Calculated properties

formula, space group, case, theory, remark, result
LaZrTa₃O₁₁, #5, (001)-oriented surface, band alignment in G0W0 (on r²SCAN's bands), from the mean of two faces 0.9 eV apart, ionization energy (G0W0) 8.94 eV; depth of the G0W0 conduction band minimum below the vacuum level at the most stable surface 3.54 eV
Sn₅W₈O₂₂, #176, -, HSE, -, theoretical bandgap energy 2.4 eV
rock-salt MgS, Fm-3m, -, r²SCAN+rVV10, -, Wulff shape elongation 1; flatness of the equilibrium crystal shape 1; area fraction of the dominant facet family in the Wulff shape 100 %; Wulff-shape surface energy Σγ_hkl A_hkl/ΣA_hkl 0.63 J/m2; ΔEf (5 nm particle) -1.597 eV atom⁻¹; sphericity of the Wulff shape 0.81
HoPO4, I41/amd, -, HSE, -, crystal density 6.09 g/cm^3; decomposition energy (negative if stable) -175 meV per atom
Sr3Al2O6, I4/mmm, (001) surface, band alignment in G0W0 (on r²SCAN's bands), -, G0W0 ionization potential of the most stable surface 5.25 eV; E_vac − E_CBM (G_0W_0) 0.67 eV
Hf3Ge2, P4/mbm, (211) surface, r²SCAN, -, surface energy γ 1.9 J/m2
GeSi₂Se₆, #43, -, "the study of doping limits (r²SCAN+rVV10, against HSE06's band edges)", -, n-type Fermi-level pinning position below the conduction band edge 0.454 eV
In₂Te, #164, -, r²SCAN+rVV10, -, bulk modulus K 25 GPa
AgCuInGaTe4, I-4, interstitial O, "the study of a defect (r²SCAN+rVV10, against HSE06's band edges)", -, "formation energy of the defect with the Fermi level at mid-gap, under growth conditions that favour it 2.06 eV; ΔEf of the interstitial (EF at mid-gap, μ of the pure element) -0.77 eV"
MnNiAs, #62, (101)-oriented surface, r²SCAN, -, WF 4.1 eV
Sb₂TeS₂, #62, (100)-oriented surface, r²SCAN+rVV10, -, ionization energy 5.5 eV
Zr₂Co₂Ga, #71, -, r²SCAN, -, net magnetic moment μ 0.3 μB per atom
CsDyS₂, #194, (0001)-oriented surface, r²SCAN+rVV10, 4f levels left out, semilocal electron affinity χ = E_vac − EC -0.45 eV; ionisation potential from a semi-local functional 2.03 eV
Fe₆Ga₂B, #189, pair: Fe Ga, "PET-OMATPES scaled to r²SCAN, in a cluster expansion on structures that the potential relaxed and DFT didn't", or higher, "order–disorder temperature TOD from a cluster expansion fitted to ML-potential energies and scaled to DFT 4000 K; complete disordering temperature (MLIP-based cluster expansion, scaled to DFT) 4000 K"
TlSbP2Se6, P21, -, r²SCAN+rVV10, -, bulk modulus K 21 GPa
Zr₇Ta₈CrC₁₆, #2, -, r²SCAN, -, "maximum local magnetic moment 2.38 Bohr magnetons; magnetization 0.00 T; abs(P(EF)) 0.00 %; lowest energy among non-FM spin configurations, referenced to FM -10 meV per magnetic atom"
kosmochlor (NaCrSi₂O₆), -, -, HSE, -, theoretical bandgap energy 4.8 eV
MgTi₂Ir₃, #164, (11-20)-oriented surface, r²SCAN, -, WF 4.5 eV
KZnP, #194, -, r²SCAN+rVV10, -, crystal density 3.16 g/cm^3; decomposition energy (negative if stable) -103 meV per atom; energy of cohesion 2.64 eV atom⁻¹
SnGeO₄, #14, -, HSE, -, theoretical bandgap energy 3.1 eV
BaPbTi₂O₆, #38, (010)-oriented surface, r²SCAN, -, surface energy γ 1.1 J/m2
Mg2CoIr5B2, P4/mbm, -, r²SCAN, -, theoretical bandgap energy 0.0 eV
Ba5SnMo4O18, C2, -, HSE, -, formation energy -2.4 eV atom⁻¹
YGa₃, #194, (0001)-oriented surface, r²SCAN+rVV10, -, surface energy γ 1.4 J/m2
Mg6Ge2Si, Immm, -, HSE, -, formation energy -0.3 eV atom⁻¹
Bi4GeTe7, P-3m1, -, "the study of doping limits (r²SCAN+rVV10, against HSE06's band edges)", -, n-type Fermi-level pinning position below the conduction band edge 0.524 eV; p-type Fermi level limit above Ev 0.37 eV
CdZn₄Se₄S, #44, Sb-on-S substitution (Sb_{S}), "r²SCAN, against HSE06's band edges", -, acceptor ionization energy 1.15 eV; depth of the defect's deepest level from the nearer band edge 1.15 eV
Mn7GaN2, Fm-3m, -, r²SCAN, -, modulus of elasticity in shear 83 GPa; E-modulus 204 GPa
Sc₃Ag₄Al₄, #71, -, r²SCAN, -, modulus of elasticity in shear 36 GPa; E-modulus 97 GPa
PbSb2O6-type MnSb₂O₆, -, (0001)-oriented surface, "HSE06, as a correction to r²SCAN+rVV10", -, HSE06-calculated ionization energy (IE) 7.19 eV; HSE06 electron affinity of the most stable surface 4.36 eV
CsHgScTe₃, #63, -, r²SCAN, -, ΔE for the lowest-energy site swap of two unlike atoms 0.90 eV
In₃GaO₆, #206, Li interstitial (Liᵢ), a hydrogen-like model (on r²SCAN's band mass), a hydrogen-like estimate, donor energy level below the bottom of the conduction band 0.02 eV; depth of the defect's deepest level from the nearer band edge 0.02 eV